[CCSD(T)//ωB97X-D3(BJ)] EI fragmentation GaCl3(AsH3) + e⁻ → [AsH3]⁺ + GaCl3 + 2e⁻ (gas phase) (remark: not checked against measurements): thermochemical threshold energy at 0 K = 10.22 eV
[PBE0-D3(BJ)//ωB97X-D3(BJ)] the gas-phase dissociative electron attachment e⁻ + MoH2F → MoH2⁻ + F (remark: not checked against measurements): thermochemical threshold energy at 0 K = 4.07 eV
[PBE0-D3(BJ)//ωB97X-D3(BJ)] gas-phase dissociative ionization e⁻ + Mo(MeCp)(CO)2(NO) → Mo(MeCp)(CO)(NO) + CO⁺ + 2 e⁻ (remark: not checked against measurements): thermochemical threshold energy at 0 K = 16.31 eV
[PBE0-D3(BJ)//ωB97X-D3(BJ)] the gas-phase dissociative ionization e⁻ + NbF5(OH2) → NbF5⁺ + H2O + 2 e⁻ (remark: not checked against measurements): thermochemical threshold energy at 0 K = 13.87 eV
[r²SCAN-D4//ωB97X-D3(BJ)] gas-phase dissociative ionization e⁻ + ZnMe(nBu) → ZnMe⁺ + nBu + 2 e⁻ (remark: not checked against measurements): thermochemical threshold energy at 0 K = 10.14 eV
[PBE0-D3(BJ)//ωB97X-D3(BJ)] gas-phase DEA reaction TiF2(NH2) + e⁻ → TiF(NH2) + F⁻ (remark: not checked against measurements): thermochemical threshold energy at 0 K = 3.15 eV
[CCSD(T)//ωB97X-D3(BJ)] electron-induced dipolar dissociation of gaseous La(SiH3)Cl2 into Cl⁻ and La(SiH3)Cl⁺ (remark: not checked against measurements): thermochemical threshold energy at 0 K = 7.54 eV
[CCSD(T)//ωB97X-D3(BJ)] electron-induced dipolar dissociation of gaseous SiHBr2 into Br⁻ and SiHBr⁺ (remark: not checked against measurements): thermochemical threshold energy at 0 K = 8.33 eV
[ωB97M-V//ωB97X-D3(BJ)] gas-phase dissociative ionization e⁻ + SiPh(OMe)3 → SiPh(OMe)2 + OCH3⁺ (rearranged) + 2 e⁻ (remark: not checked against measurements): thermochemical threshold energy at 0 K = 12.47 eV
[B2GP-PLYP-D3(BJ)//ωB97X-D3(BJ)] the gas-phase dissociative electron attachment e⁻ + Zr(GeH3)Cl3 → ZrCl3⁻ + GeH3 (remark: not checked against measurements; a ground state's spin is unsure; spin-contaminated): thermochemical threshold energy at 0 K = 1.18 eV
[PBE0-D3(BJ)//ωB97X-D3(BJ)] Cl⁺ fragment ion production via e⁻ + ZnCl2(C2H4) → ZnCl(C2H4) + Cl⁺ + 2e⁻ in the gas phase (remark: not checked against measurements): thermochemical threshold energy at 0 K = 17.04 eV
[ωB97M-V//ωB97X-D3(BJ)] dissociative electron capture by gaseous IrOF2 to give IrOF⁻ and atomic fluorine (remark: not checked against measurements): thermochemical threshold energy at 0 K = 0.78 eV
[PBE0-D3(BJ)//ωB97X-D3(BJ)] production of NCO⁻ plus MoCl5 by dissociative attachment of a free electron to vapor-phase MoCl5(NCO) (remark: not checked against measurements): thermochemical threshold energy at 0 K = -1.75 eV
[B2GP-PLYP-D3(BJ)//ωB97X-D3(BJ)] gas-phase dissociative electron attachment e⁻ + Ti(OMe)4 → Ti(OMe)3⁻ + OCH3 (remark: not checked against measurements): thermochemical threshold energy at 0 K = 4.15 eV
[B2GP-PLYP-D3(BJ)//ωB97X-D3(BJ)] gas-phase dissociative ionization e⁻ + Hf(SiH3)(OMe)3 → Hf(OMe)3 + SiH3⁺ + 2 e⁻ (remark: not checked against measurements): thermochemical threshold energy at 0 K = 10.97 eV
[PBE0-D3(BJ)//ωB97X-D3(BJ)] gas-phase ion-pair formation e⁻ + OsCp → Os⁺ + Cp⁻ + e⁻ (remark: not checked against measurements; a structure keeps a stray imaginary mode): thermochemical threshold energy at 0 K = 9.93 eV
[PBE0-D3(BJ)//ωB97X-D3(BJ)] the gas-phase dissociative electron attachment e⁻ + WFCl4 → WFCl3⁻ + Cl (remark: not checked against measurements): thermochemical threshold energy at 0 K = 0.89 eV
[ωB97M-V//ωB97X-D3(BJ)] the gas-phase dissociative electron attachment e⁻ + SiCl2(OMe) → SiCl(OMe)⁻ + Cl (remark: not checked against measurements): thermochemical threshold energy at 0 K = 2.23 eV
[r²SCAN-D4//ωB97X-D3(BJ)] the gas-phase dissociative ionization e⁻ + GeH2FCl → GeH2Cl + F⁺ + 2 e⁻ (remark: not checked against measurements): thermochemical threshold energy at 0 K = 22.82 eV
[B2GP-PLYP-D3(BJ)//ωB97X-D3(BJ)] the gas-phase ion-pair formation e⁻ + TiF4(NCMe) → TiF3(NCMe)⁺ + F⁻ + e⁻, NCMe: acetonitrile (remark: not checked against measurements): thermochemical threshold energy at 0 K = 8.84 eV
[CCSD(T)//ωB97X-D3(BJ)] gas-phase dissociative ionization e⁻ + AlMe(vinyl) → Al(vinyl) + CH3⁺ + 2 e⁻ (remark: not checked against measurements): thermochemical threshold energy at 0 K = 11.62 eV
[PBE0-D3(BJ)//ωB97X-D3(BJ)] dissociative ionization of gas-phase GeOI by electron impact to give GeO⁺ + I + 2e⁻ (remark: not checked against measurements): thermochemical threshold energy at 0 K = 11.28 eV
[PBE0-D3(BJ)//ωB97X-D3(BJ)] gas-phase electron-impact dissociative ionization e + AlCl2(NH2) → AlCl2⁺ + NH2 + 2e (remark: not checked against measurements): thermochemical threshold energy at 0 K = 12.31 eV
[B2GP-PLYP-D3(BJ)//ωB97X-D3(BJ)] gas-phase dissociative ionization e⁻ + MnCp(OH) → MnCp⁺ + OH + 2 e⁻ (remark: not checked against measurements): thermochemical threshold energy at 0 K = 10.89 eV